{"compound": "Cu2H2NaO10Se2", "space_group": "C2/m", "system": "neutral Cu vacancy (V_Cu), 34-site supercell", "method": "DFT (r2SCAN)", "calculated widest gap near the Fermi level [eV]": 2.249, "calculated gap between filled and empty levels [eV]": 0.172}
{"compound": "Ag2BeI4", "space_group": "I-42m", "system": "Br incorporated on the I sublattice (Br_I), 25% Br substitution", "method": "hybrid DFT (HSE06)", "calculated widest gap near the Fermi level [eV]": 3.566, "calculated gap between filled and empty levels [eV]": 3.566}